hexagonal Y2Co6Al3B (space group P-6m2), -1% uniaxial deformation along [0001] by r2SCAN meta-GGA (remark: doubtful) -> average volume per atom 13.7 A^3/atom
orthorhombic Rh2Pd3Pt3 (space group C222) by PET-OMat-S (machine-learned potential) -> average volume per atom 15.0 A^3/atom